{"compound": "SiGe3N4O2", "space_group": "P1", "method": "r2SCAN+D3(BJ)", "remark": "doubtful: it includes the strain energy of another functional's geometry", "mixing enthalpy with respect to Cmc21 Si2N2O and Cmc21 Ge2N2O [meV atom⁻¹]": 1.670}
{"compound": "Si3GeN4O2", "space_group": "P1", "method": "DFT-HSE06", "remark": "doubtful: it includes the strain energy of another functional's geometry", "mixing enthalpy with respect to Cmc21 Si2N2O and Cmc21 Ge2N2O [meV atom⁻¹]": 1.786}